DFT results

K2CeThTe4 in P2/m by r2SCAN+rVV10 => size of the spin moment per cerium atom with spin-orbit interaction included 1.18 μ_B, size of the spin moment per thorium atom with spin-orbit interaction included 0.16 μ_B
Co2Ir in Pnma, No. 62 by r²SCAN => size of the spin moment per cobalt atom with spin-orbit interaction included 2.09 μ_B, size of the spin moment per iridium atom with spin-orbit interaction included 0.76 μ_B, net spin moment with SOC 4.75 μB per formula unit
V3SI3Br4 in Cm, No. 8 by r2SCAN+U+rVV10 => size of the spin moment per vanadium atom with spin-orbit interaction included 1.86 μ_B, net spin moment with SOC 6.02 μB per formula unit
LaYBi in Cmcm, No. 63 by r2SCAN+rVV10 => size of the spin moment per lanthanum atom with spin-orbit interaction included 0.16 μ_B, size of the spin moment per yttrium atom with spin-orbit interaction included 0.33 μ_B, net spin moment with SOC 0.81 μB per formula unit
Rb3PbCr2Br9 in Cm, No. 8 by r2SCAN+U+rVV10 => size of the spin moment per chromium atom with spin-orbit interaction included 3.58 μ_B, net spin moment with SOC 7.99 μB per formula unit
TiTa2Nb5 in I4/mmm, No. 139 by r²SCAN => size of the spin moment per titanium atom with spin-orbit interaction included 0.60 μ_B, net spin moment with SOC 1.64 μB per formula unit
K3PtO2 in Pnnm, No. 58 by r²SCAN => size of the spin moment per platinum atom with spin-orbit interaction included 0.32 μ_B, size of the spin moment per oxygen atom with spin-orbit interaction included 0.17 μ_B
CrMnIr2 in Pmm2, No. 25 by r²SCAN => size of the spin moment per chromium atom with spin-orbit interaction included 2.68 μ_B, size of the spin moment per manganese atom with spin-orbit interaction included 3.41 μ_B
Tl2TcClF5 in I4mm, No. 107 by r²SCAN => size of the spin moment per technetium atom with spin-orbit interaction included 1.68 μ_B
RbNp2Cl8 in P-1, No. 2 by r2SCAN+rVV10 => size of the spin moment per neptunium atom with spin-orbit interaction included 3.16 μ_B, net spin moment with SOC 6.74 μB per formula unit
WFeRhIr in I-4m2, No. 119 by r²SCAN => size of the spin moment per tungsten atom with spin-orbit interaction included 0.21 μ_B, size of the spin moment per iron atom with spin-orbit interaction included 2.91 μ_B, net spin moment with SOC 2.79 μB per formula unit
FeRuIrAl in F-43m, No. 216 by r²SCAN => size of the spin moment per iron atom with spin-orbit interaction included 3.30 μ_B, size of the spin moment per ruthenium atom with spin-orbit interaction included 0.53 μ_B, size of the spin moment per iridium atom with spin-orbit interaction included 0.37 μ_B, net spin moment with SOC 4.11 μB per formula unit
Mn3Au4 in I4/mmm by r²SCAN => size of the spin moment per manganese atom with spin-orbit interaction included 4.10 μ_B
Tl2MnF8 in P-1 by r2SCAN+U => size of the spin moment per manganese atom with spin-orbit interaction included 4.05 μ_B
Ba2FeTeO6 in I4/mmm, No. 139 by r2SCAN+U => size of the spin moment per iron atom with spin-orbit interaction included 3.40 μ_B
MnPd5Au2 in Pbam by r²SCAN => size of the spin moment per manganese atom with spin-orbit interaction included 4.25 μ_B